Simulation summary

AlIn3As4 in P-43m by HSE03 (remark: doubtful: it includes the strain energy of another functional's geometry) → alloy formation enthalpy from the F-43m parent compounds InAs and AlAs 9.361 meV per atom
Al3InAs4 in P-43m by PBE0 (remark: doubtful: it includes the strain energy of another functional's geometry) → alloy formation enthalpy from the F-43m parent compounds InAs and AlAs 10.69 meV per atom